Formula, Symmetry, System, Theory, Remark, Result
BaIr2As2, I4/mmm, "(100) face, 4.0 Å thick layer", HSE06 hybrid DFT, -, N(E) within ~0.2 eV of E_F 0.736 states/eV per atom
HfPd2Sn, -, "slab model of the (110) surface, with a thickness of about 9 Å", HSEsol, -, N(E) within ~0.2 eV of E_F 0.412 states/eV per atom
D019 Co3Pt, -, -, r²SCAN+SOC, -, N(E) within ~0.2 eV of E_F 0.541 states/eV per atom; largest single-site spin moment (m_max) 1.974 μB; largest orbital moment magnitude on any atom 0.073 μB
VSn2, P6_422, "(0001) face, 7.3 Å thick layer", r2SCAN meta-GGA, -, N(E) within ~0.2 eV of E_F 0.531 states/eV per atom; spin polarization around the Fermi energy -33.68 %; largest single-site spin moment (m_max) 2.713 μB
Ru4Rh5, I4/mmm, "(100) face, 8.0 Å thick layer", vdW-DF3-opt1, -, N(E) within ~0.2 eV of E_F 1.299 states/eV per atom
Ag3Al5, P4/mmm, "(110) face, 6.1 Å thick layer", r2SCAN meta-GGA, doubtful, N(E) within ~0.2 eV of E_F 0.323 states/eV per atom
Hf3Pt2PdZnIn2, Amm2, "(010) face, 12.9 Å thick layer", HSE06 hybrid DFT, -, N(E) within ~0.2 eV of E_F 0.447 states/eV per atom
Ni2CuAl2, P3m1, -, HSE06 hybrid DFT, -, N(E) within ~0.2 eV of E_F 0.369 states/eV per atom
CuAl8, I4/mmm, "(110) face, 11.9 Å thick layer", HISS, -, N(E) within ~0.2 eV of E_F 0.301 states/eV per atom
Ag3Al7, -, "slab model of the (110) surface, ~12 Å slab cut parallel to the {551} planes of the cubic parent structure", TM, -, N(E) within ~0.2 eV of E_F 0.384 states/eV per atom
La4Bi2AsN2, C2/m, -, DFT (PBEsol), doubtful, N(E) within ~0.2 eV of E_F 0.272 states/eV per atom
La3Pd3Ge, Imm2, -, DFT (PBEsol), -, N(E) within ~0.2 eV of E_F 0.606 states/eV per atom; arithmetic mean of the Voigt and Reuss shear moduli 18.70 GPa; Hill-averaged Young's modulus 51.88 GPa; Poisson's ratio (Hill) 0.387; longitudinal wave velocity of the polycrystalline aggregate 3.550 km/s; v_t (polycrystal) 1.524 km/s
Mn2As, F-43m, "(110) face, 7.7 Å thick layer", DFT-LDA, doubtful, N(E) within ~0.2 eV of E_F 0.830 states/eV per atom; spin polarization around the Fermi energy 38.73 %; largest single-site spin moment (m_max) 2.498 μB
La3Ag2Al4, -, "slab model of the (001) surface, thickness ≈ 8 Å, indices referred to the ordered cell, Mg substituted for the outermost Al", GAM, -, N(E) within ~0.2 eV of E_F 1.145 states/eV per atom
Sc2C, P-3m1, -, DFT-LDA, -, N(E) within ~0.2 eV of E_F 0.958 states/eV per atom; average Fermi velocity 2.047 10⁵ m/s
Ta3W, R-3m, -, r2SCAN meta-GGA, -, N(E) within ~0.2 eV of E_F 0.996 states/eV per atom; average Fermi velocity 5.932 10⁵ m/s
VTe5, Cmcm, "two-dimensional structure, 1 layer thick", DFT (PBEsol), -, N(E) within ~0.2 eV of E_F 0.227 states/eV per atom; largest single-site spin moment (m_max) 1.173 μB
MoP, -, "slab model of the (110) surface, approximately 8 Å thick, with As on the outermost P sites", DFT-LDA, -, N(E) within ~0.2 eV of E_F 0.826 states/eV per atom
W2Fe3Si, P6_3/mmc, "(10-10) face, 4.1 Å thick layer", HSE06 hybrid DFT, -, N(E) within ~0.2 eV of E_F 0.502 states/eV per atom; spin polarization around the Fermi energy 39.70 %; largest single-site spin moment (m_max) 3.126 μB
La3Pt2In3, P-62m, -, AM05, -, N(E) within ~0.2 eV of E_F 0.722 states/eV per atom
SrLaO4, Cm, -, DFT (PBEsol), -, N(E) within ~0.2 eV of E_F 1.115 states/eV per atom
RhPt4, R-3m, "(10-11) surface, 7.1 Å film", r2SCAN meta-GGA, -, N(E) within ~0.2 eV of E_F 1.550 states/eV per atom
Y4CS3, I4/mmm, "(100) face, 8.1 Å thick layer", DFT (PBEsol), doubtful, N(E) within ~0.2 eV of E_F 0.240 states/eV per atom
Co4InS8, F-43m, "(001) surface, 4.8 Å film", r2SCAN meta-GGA, -, N(E) within ~0.2 eV of E_F 0.286 states/eV per atom; spin polarization around the Fermi energy -47.06 %; largest single-site spin moment (m_max) 0.747 μB